First-principles data

Rh(EtCp)(chd) adsorbed on Rh(111) precovered with 7.6 O per nm², 1.57 nm² cell, chd: 1,3-cyclohexadiene | r2SCAN+rVV10//rev-vdW-DF2 (remark: the same calculation in rev-vdW-DF2 missed its lab check on clean surfaces; the energy of spin polarization is rev-vdW-DF2's; the layer rearranges into a lower form than its reference; includes a transfer of charge that depends on the cell, and is probably overstated; the layer has a lower arrangement that the search missed; the search may have missed a lower arrangement of the layer; the slab's lower magnetic state isn't used) | adsorption energy, with more negative values meaning stronger binding: -1.42 eV
SiH(NMe2)3 adsorbed on bare GaN(10-10), coverage 1.01 per nm², intact | r2SCAN+rVV10 (remark: not checked against measurements; at best metastable, as a reacted form is lower in r2SCAN+rVV10) | Ead (negative values indicate attraction to the surface): -2.17 eV